Simulation summary

Task: estimate the r2SCAN+rVV10 result for Mg₃CaCl₈ (No. 12).
Answer: formation energy referenced to the P3̄m1 phases of MgCl₂ and CaCl₂ 20.01 meV per atom